DFT results

When cadmium indium sulfide [P-3m1, #164] is calculated with r²SCAN+rVV10, harmonic, the lowest optical phonon at Γ (negative if imaginary) by r2SCAN is 17 cm⁻¹, the highest phonon at Γ without the LO shift by r2SCAN is 387 cm⁻¹, the lowest phonon among the waves that double the cell (negative if imaginary) by r2SCAN is -36 cm⁻¹, the most imaginary phonon (negative, or 0 if there is none) by r2SCAN is -36 cm⁻¹ and the top of the phonon spectrum by r2SCAN is 387 cm⁻¹. Measurements on CdIn2S4 (spinel, Fd-3m) find a highest zone-centre phonon of 374 cm⁻¹ (76 K, A1g, Raman). When Rb3SbSe4 [Pnma] is calculated with r²SCAN+rVV10, harmonic, the lowest optical phonon at Γ (negative if imaginary) by r2SCAN is 29 cm⁻¹, the highest phonon at Γ without the LO shift by r2SCAN is 266 cm⁻¹, the lowest phonon among the waves that double the cell (negative if imaginary) by r2SCAN is 19 cm⁻¹, the most imaginary phonon (negative, or 0 if there is none) by r2SCAN is 0 cm⁻¹, the top of the phonon spectrum by r2SCAN is 271 cm⁻¹ and the mean phonon frequency by r2SCAN is 102 cm⁻¹. When PtAgAsS₂ [Cmc2₁, #36] is calculated with r²SCAN+rVV10, harmonic, the lowest optical phonon at Γ (negative if imaginary) by r2SCAN is 40 cm⁻¹, the highest phonon at Γ without the LO shift by r2SCAN is 378 cm⁻¹, the lowest phonon among the waves that double the cell (negative if imaginary) by r2SCAN is 3 cm⁻¹, the most imaginary phonon (negative, or 0 if there is none) by r2SCAN is 0 cm⁻¹, the top of the phonon spectrum by r2SCAN is 380 cm⁻¹ and the mean phonon frequency by r2SCAN is 199 cm⁻¹. We ran r²SCAN+rVV10, harmonic on Ba₂TeO₅ [Pnma, #62] (element: Te) and found that its lowest optical phonon at Γ (negative if imaginary) by r2SCAN is 47 cm⁻¹, its highest phonon at Γ without the LO shift by r2SCAN is 730 cm⁻¹, its lowest phonon among the waves that double the cell (negative if imaginary) by r2SCAN is 37 cm⁻¹, its most imaginary phonon (negative, or 0 if there is none) by r2SCAN is 0 cm⁻¹, its top of the phonon spectrum by r2SCAN is 737 cm⁻¹ and its mean phonon frequency by r2SCAN is 306 cm⁻¹.